DFT results

near-interfacial H_i defect in the a-Al2O3/single-layer MoS2 heterostructure, 0.4 Å into the monolayer MoS2 from interface 2, bonded to 1 O at charge +1, bonded to 1 Al at charge -1 by TASK (remark: one site in one model; one charge is only metastable; not converged with the cell's size; its depth differs with its charge; the same calculation in HSE06 missed its lab check) => transition level above valence band of monolayer MoS2 (0/-1) -0.14 eV
near-interfacial H_i defect in the a-SiO2/single-layer MoS2 heterostructure, 0.4 Å into the monolayer MoS2 from interface 1, bonded to 1 O at charge +1, bonded to 1 S at charge -1 by TASK (remark: one site in one model; a metastable level in HSE06; includes a wider rearrangement of the stack; its depth differs with its charge; the same calculation in HSE06 missed its lab check) => transition level above valence band of monolayer MoS2 (+1/0) 1.32 eV
an S vacancy with added 2 F near the interface of amorphous HfO2 on monolayer MoS2, 1.5 Å into the monolayer MoS2 from interface 1 by r2SCAN+rVV10 (remark: one site in one model; the same calculation in HSE06 missed its lab check) => transition level above valence band of monolayer MoS2 (0/-1) 1.30 eV